r2SCAN+rVV10, against HSE06's band edges predicts that Ge on As's site in As3S4Cl (Pmn21) has a defect's donor level, below the conduction-band bottom of 1.88 eV, a defect's acceptor level, above the valence-band top of 1.51 eV and a defect's deepest level, from the nearer band edge of 1.51 eV.
r2SCAN, against HSE06's band edges predicts that interstitial H in Ga3BAs4 (I-42m) has a defect's donor level, below the conduction-band bottom of 1.15 eV, a defect's acceptor level, above the valence-band top of 0.44 eV, a defect's deepest level, from the nearer band edge of 0.44 eV and a formation energy of interstitial H⁺ at the valence-band top of 1.56 eV.
r2SCAN+rVV10, against HSE06's band edges gives a substitutional P impurity at the S site in Si₂H₂S₃ (Pnma) a defect's donor level, below the conduction-band bottom of 2.42 eV, a defect's acceptor level, above the valence-band top of 2.27 eV, a defect's deepest level, from the nearer band edge of 2.25 eV, a peak energy of the acceptor's emission of 1.90 eV and a defect's classical barrier to capture of 2.45 eV.
r2SCAN, against HSE06's band edges predicts that a substitutional Na impurity at the Sr site in Sr₂GeO₄ (I4/mmm) has a defect's donor level, below the conduction-band bottom of 4.04 eV, a defect's acceptor level, above the valence-band top of 0.84 eV and a defect's deepest level, from the nearer band edge of 0.84 eV.
r2SCAN, against HSE06's band edges predicts that interstitial H in Cu2SiSeS2 (Cmc21) has a defect's donor level, below the conduction-band bottom of 1.39 eV, a defect's acceptor level, above the valence-band top of 0.83 eV, a defect's deepest level, from the nearer band edge of 0.83 eV and a formation energy of interstitial H⁺ at the valence-band top of 0.95 eV.
r2SCAN, against HSE06's band edges gives H in an interstitial position in B₇AsP₆ (R3) a defect's donor level, below the conduction-band bottom of 0.99 eV, a defect's deepest level, from the nearer band edge of 0.96 eV, a defect's acceptor level, above the valence-band top of 1.33 eV and a formation energy of interstitial H⁺ at the valence-band top of 2.35 eV.
r2SCAN+rVV10, against HSE06's band edges predicts that Cl in an interstitial position in calcite-type AlBO₃ has a defect's donor level, below the conduction-band bottom of 4.67 eV, a defect's acceptor level, above the valence-band top of 3.28 eV and a defect's deepest level, from the nearer band edge of 3.28 eV.
r2SCAN, against HSE06's band edges predicts that interstitial Ag in ZnSiN2 (Pmc21) has a defect's donor level, below the conduction-band bottom of 1.09 eV and a defect's deepest level, from the nearer band edge of 1.09 eV.